Relaxed structures from a DFT study of these cases:
- the reaction Ti(CF3COO)* + CF3COOH(g) → Ti(CF3COO)2* + H* (on O) at a top Ti atom (originally bonded to 5 O) on bare anatase TiO2(101)
- a top Ti atom (originally bonded to 5 O) carrying 1 CF3COO (the surface has 1 H on its O atoms) on bare anatase TiO2(101)
- a top Ti atom (originally bonded to 5 O) carrying 2 CF3COO (the surface has 2 H on its O atoms) on bare anatase TiO2(101)

They can include metastable forms and reference structures, such as a clean host or a free molecule. Learned potentials proposed many of the starting structures, and made any amorphous part.

A slab (C4F6H2O132Ti64), relaxed in r2SCAN+rVV10 with the first 48 atoms held:
208
Lattice="12.7285 0 0 -3.7716 12.1569 0 0 0 32.5" pbc="T T F"
O 11.499 0.903 6
O 6.255 2.423 6
O 1.01 3.942 6
O 8.494 5.462 6
O 3.249 6.982 6
O -1.995 8.501 6
O 5.488 10.021 6
O 0.244 11.54 6
O 8.688 0.63 6.66
O 3.443 2.15 6.66
O 10.927 3.67 6.66
O 5.682 5.189 6.66
O 0.438 6.709 6.66
O 7.922 8.229 6.66
O 2.677 9.748 6.66
O -2.568 11.268 6.66
Ti 2.732 0.33 6.878
Ti 10.216 1.849 6.878
Ti 4.971 3.369 6.878
Ti -0.273 4.889 6.878
Ti 7.211 6.408 6.878
Ti 1.966 7.928 6.878
Ti 9.45 9.448 6.878
Ti 4.205 10.967 6.878
Ti 12.449 0.203 7.408
O 1.151 1.494 7.402
Ti 7.205 1.722 7.408
O 8.635 3.014 7.402
Ti 1.96 3.242 7.408
O 3.39 4.533 7.402
Ti 9.444 4.762 7.408
O -1.854 6.053 7.402
Ti 4.199 6.281 7.408
O 5.63 7.573 7.402
Ti -1.045 7.801 7.408
O 0.385 9.092 7.402
Ti 6.439 9.32 7.408
O 7.869 10.612 7.402
Ti 1.194 10.84 7.408
O 2.624 12.132 7.402
O 10.98 1.286 8.378
O 5.735 2.806 8.378
O 0.491 4.326 8.378
O 7.974 5.845 8.378
O 2.73 7.365 8.378
O -2.515 8.884 8.378
O 4.969 10.404 8.378
O -0.276 11.924 8.378
O 2.3 2.991 9.449
O 9.789 4.507 9.445
O 4.539 6.033 9.447
O 6.778 9.074 9.448
O -3.708 12.112 9.45
O 7.55 1.462 9.459
O -0.694 7.548 9.459
O 1.542 10.582 9.472
Ti 11.383 0.984 10.321
Ti 6.146 2.49 10.317
Ti 0.896 4.028 10.321
Ti 8.379 5.549 10.319
Ti 3.121 7.076 10.305
Ti -2.088 8.589 10.317
Ti 5.357 10.113 10.304
Ti 0.16 11.605 10.316
O 4.702 1.22 10.383
O -0.55 2.746 10.378
O 6.939 4.262 10.376
O 1.691 5.787 10.382
O 9.181 7.307 10.377
O 3.93 8.823 10.389
O -1.305 10.344 10.384
O 6.165 11.862 10.381
O 2.373 0.597 10.925
O 9.855 2.111 10.941
O 4.612 3.631 10.916
O -0.632 5.153 10.939
O 6.855 6.672 10.919
O 9.095 9.716 10.917
O 3.847 11.227 10.95
Ti 8.435 0.819 11.027
Ti 3.184 2.331 10.986
Ti 10.668 3.858 10.982
Ti 5.432 5.363 10.971
Ti 0.18 6.893 11.026
O 1.611 8.189 10.953
Ti 7.684 8.419 10.972
Ti -2.816 11.466 10.989
Ti 2.429 9.929 11.076
O 12.228 0.352 11.845
O 6.991 1.879 11.849
O 1.747 3.403 11.844
O 9.236 4.92 11.837
O 3.979 6.441 11.84
O -1.25 7.964 11.849
O 6.213 9.479 11.842
O 0.984 11 11.865
O 3.52 2.106 12.949
O 5.749 5.137 12.935
O 7.994 8.191 12.932
O 8.759 0.559 12.987
O 11.006 3.612 12.951
O 0.519 6.651 12.991
O 2.757 9.688 13.019
O -2.496 11.221 12.952
Ti 4.273 6.227 13.738
Ti 6.503 9.255 13.737
Ti 12.561 0.106 13.808
Ti 7.335 1.605 13.81
Ti 2.076 3.155 13.804
Ti 9.574 4.674 13.803
Ti -0.882 7.722 13.812
Ti 1.361 10.724 13.819
O 5.9 0.338 13.879
O 0.646 1.859 13.867
O 8.139 3.38 13.853
O 2.887 4.908 13.893
O 10.39 6.423 13.855
O 5.105 7.951 13.886
O -0.099 9.465 13.881
O 7.355 10.971 13.893
O 11.054 1.227 14.419
O 5.814 2.753 14.424
O 0.565 4.263 14.435
Ti 6.633 4.482 14.424
O 8.064 5.79 14.387
Ti 8.892 7.541 14.419
O -2.434 8.838 14.394
O -0.204 11.875 14.408
Ti 4.366 1.456 14.471
Ti -0.876 2.979 14.474
O 2.805 7.299 14.475
O 5.048 10.338 14.495
Ti -1.626 10.6 14.477
Ti 1.367 6.009 14.586
Ti 5.855 12.098 14.583
Ti 3.628 9.037 14.714
O 2.947 2.499 15.337
O 10.439 4.034 15.342
O 5.213 5.575 15.307
O 7.401 8.533 15.301
O -3.064 11.614 15.345
O 8.18 1.005 15.364
O -0.057 7.101 15.374
O 2.173 10.125 15.412
O 4.743 1.173 16.418
O -0.512 2.692 16.429
O 7.017 4.278 16.407
O 9.251 7.301 16.394
O -1.245 10.305 16.422
O 1.686 5.721 16.493
O 6.236 11.899 16.485
O 3.934 8.769 16.566
Ti 5.379 5.404 17.175
Ti 7.593 8.415 17.164
Ti 8.521 0.732 17.387
O 1.835 0.969 17.387
Ti 3.265 2.267 17.366
O 9.297 2.546 17.361
Ti 10.769 3.791 17.389
O 4.078 4.015 17.36
O -1.198 5.558 17.371
Ti 0.322 6.846 17.4
Ti 2.56 9.863 17.412
O 8.566 10.052 17.405
Ti -2.759 11.356 17.384
O 3.32 11.639 17.408
O 6.373 6.997 17.542
O 1.102 8.577 17.477
O 6.154 9.49 17.71
O 3.965 6.468 17.792
Ti 10.056 6.712 17.839
Ti 5.503 0.633 17.924
Ti 0.259 2.112 17.921
Ti 7.793 3.652 17.851
Ti -0.486 9.773 17.932
O 12.281 0.31 18.14
O 7.027 1.886 18.131
O 1.773 3.338 18.133
Ti 2.491 5.136 18.111
O -1.242 7.938 18.125
O 1.021 10.987 18.145
Ti 6.973 11.246 18.101
O 9.251 4.909 18.152
Ti 4.753 8.186 18.39
O 9.422 0.11 18.835
O 4.234 1.612 18.79
O 11.695 3.091 18.791
O 1.153 6.139 18.849
O -1.795 10.684 18.797
O 6.355 4.55 18.856
O 8.647 7.612 18.851
O 3.481 9.314 18.918
H 5.768 4.037 19.429
H 8.055 7.081 19.402
O 3.376 4.994 19.938
O 6.108 8.474 20.017
O 7.273 10.413 19.952
O 4.138 7.098 20.25
C 6.948 9.303 20.425
C 3.918 5.934 20.59
F 7.894 7.558 21.737
C 7.674 8.883 21.73
F 5.363 4.544 21.821
F 8.841 9.502 21.868
C 4.413 5.494 21.991
F 3.425 4.961 22.711
F 4.95 6.496 22.673
F 6.901 9.181 22.781

A slab (C4F6H2O132Ti64), relaxed in r2SCAN+rVV10 with the first 48 atoms held:
208
Lattice="12.7285 0 0 -3.7716 12.1569 0 0 0 32.5" pbc="T T F"
O 11.499 0.903 6
O 6.255 2.423 6
O 1.01 3.942 6
O 8.494 5.462 6
O 3.249 6.982 6
O -1.995 8.501 6
O 5.488 10.021 6
O 0.244 11.54 6
O 8.688 0.63 6.66
O 3.443 2.15 6.66
O 10.927 3.67 6.66
O 5.682 5.189 6.66
O 0.438 6.709 6.66
O 7.922 8.229 6.66
O 2.677 9.748 6.66
O -2.568 11.268 6.66
Ti 2.732 0.33 6.878
Ti 10.216 1.849 6.878
Ti 4.971 3.369 6.878
Ti -0.273 4.889 6.878
Ti 7.211 6.408 6.878
Ti 1.966 7.928 6.878
Ti 9.45 9.448 6.878
Ti 4.205 10.967 6.878
Ti 12.449 0.203 7.408
O 1.151 1.494 7.402
Ti 7.205 1.722 7.408
O 8.635 3.014 7.402
Ti 1.96 3.242 7.408
O 3.39 4.533 7.402
Ti 9.444 4.762 7.408
O -1.854 6.053 7.402
Ti 4.199 6.281 7.408
O 5.63 7.573 7.402
Ti -1.045 7.801 7.408
O 0.385 9.092 7.402
Ti 6.439 9.32 7.408
O 7.869 10.612 7.402
Ti 1.194 10.84 7.408
O 2.624 12.132 7.402
O 10.98 1.286 8.378
O 5.735 2.806 8.378
O 0.491 4.326 8.378
O 7.974 5.845 8.378
O 2.73 7.365 8.378
O -2.515 8.884 8.378
O 4.969 10.404 8.378
O -0.276 11.924 8.378
O 2.298 2.99 9.45
O 9.791 4.507 9.446
O 4.538 6.034 9.448
O 6.776 9.074 9.445
O -3.709 12.112 9.448
O 7.55 1.463 9.46
O -0.693 7.547 9.463
O 1.543 10.582 9.472
Ti 11.382 0.985 10.32
Ti 6.15 2.488 10.316
Ti 0.894 4.026 10.321
Ti 8.379 5.55 10.319
Ti 3.125 7.08 10.305
Ti -2.097 8.591 10.309
Ti 5.365 10.112 10.312
Ti 0.16 11.603 10.315
O 4.701 1.219 10.384
O -0.549 2.747 10.377
O 6.938 4.262 10.377
O 1.689 5.789 10.379
O 9.184 7.305 10.378
O 3.929 8.823 10.389
O -1.305 10.341 10.383
O 6.166 11.864 10.382
O 2.372 0.596 10.924
O 9.857 2.113 10.944
O 4.61 3.631 10.912
O -0.631 5.154 10.946
O 6.854 6.671 10.916
O 9.095 9.715 10.908
Ti 8.435 0.817 11.032
Ti 3.185 2.331 10.985
Ti 10.666 3.858 10.986
Ti 5.431 5.36 10.972
Ti 0.188 6.889 11.021
O 1.611 8.188 10.958
Ti 7.677 8.42 10.975
O 3.847 11.228 10.952
Ti -2.816 11.466 10.987
Ti 2.432 9.93 11.077
O 12.231 0.356 11.842
O 6.99 1.878 11.85
O 1.748 3.41 11.846
O 9.235 4.917 11.836
O 3.975 6.44 11.842
O 6.216 9.481 11.841
O -1.248 7.965 11.852
O 0.981 10.996 11.864
O 3.516 2.108 12.948
O 5.741 5.134 12.933
O 7.997 8.191 12.92
O -2.502 11.214 12.949
O 8.759 0.561 12.99
O 11.007 3.615 12.959
O 0.522 6.651 13.009
O 2.757 9.69 13.018
Ti 4.283 6.239 13.74
Ti 12.559 0.113 13.802
Ti 7.339 1.604 13.811
Ti 2.069 3.153 13.804
Ti 9.574 4.681 13.803
O 10.392 6.421 13.85
Ti -0.915 7.732 13.774
Ti 6.527 9.254 13.767
Ti 1.358 10.722 13.816
O 5.897 0.337 13.877
O 0.639 1.871 13.861
O 8.139 3.377 13.856
O 2.876 4.916 13.902
O 5.106 7.953 13.886
O -0.103 9.459 13.886
O 7.357 10.98 13.891
O 11.053 1.232 14.425
O 5.81 2.751 14.421
Ti 6.63 4.476 14.422
O 8.053 5.791 14.359
Ti 8.866 7.544 14.425
O -2.437 8.836 14.397
O -0.207 11.874 14.399
Ti 4.368 1.453 14.464
Ti -0.884 2.983 14.489
O 0.567 4.265 14.466
O 2.807 7.302 14.489
O 5.053 10.341 14.498
Ti -1.631 10.604 14.477
Ti 1.384 6.003 14.582
Ti 5.855 12.099 14.595
Ti 3.634 9.046 14.714
O 2.945 2.5 15.334
O 10.434 4.046 15.35
O 5.209 5.57 15.303
O 7.424 8.546 15.287
O -3.052 11.639 15.335
O 8.174 1.006 15.367
O -0.083 7.102 15.389
O 2.168 10.126 15.408
O 4.734 1.169 16.413
O -0.532 2.691 16.442
O 7.024 4.283 16.4
O 9.221 7.248 16.373
O -1.251 10.315 16.424
O 1.667 5.761 16.541
O 6.228 11.906 16.493
O 3.936 8.786 16.561
Ti 5.444 5.468 17.174
Ti 7.708 8.405 17.232
Ti 0.192 6.9 17.276
O 8.544 10.116 17.329
Ti 8.523 0.735 17.396
O 1.827 0.976 17.376
Ti 3.24 2.24 17.356
O 9.289 2.549 17.374
Ti 10.769 3.832 17.397
O 4.033 4.039 17.351
O -1.201 5.56 17.404
Ti 2.546 9.863 17.405
Ti -2.772 11.375 17.38
O 3.309 11.641 17.405
O 6.385 7 17.486
O 1.08 8.585 17.462
O 6.172 9.48 17.722
O 3.991 6.48 17.815
Ti 5.501 0.635 17.92
Ti 0.233 2.121 17.939
Ti 7.788 3.648 17.852
Ti 9.92 6.753 17.923
Ti -0.5 9.789 17.94
Ti 2.596 5.085 18.031
O 7.016 1.883 18.138
O 1.767 3.337 18.127
O -1.234 7.942 18.123
Ti 6.96 11.226 18.112
O 12.277 0.321 18.168
O 9.226 4.908 18.17
O 1.013 10.993 18.158
Ti 4.779 8.225 18.38
O 8.677 7.752 18.733
O 9.409 0.095 18.844
O 4.225 1.625 18.782
O 11.697 3.121 18.807
O 6.311 4.53 18.832
O -1.821 10.69 18.797
O 1.105 6.144 18.878
O 3.47 9.311 18.91
H 5.679 3.987 19.323
H 0.804 6.11 19.791
O 3.242 5.034 19.933
O 7.296 10.338 19.932
O 6.044 8.457 20.016
O 4.008 7.133 20.318
C 6.969 9.214 20.378
C 3.533 6.054 20.647
F 9.066 9.106 21.502
C 7.795 8.72 21.592
F 7.758 7.394 21.705
C 3.125 5.87 22.129
F 1.77 5.941 22.181
F 3.49 4.678 22.601
F 7.271 9.252 22.71
F 3.618 6.815 22.915
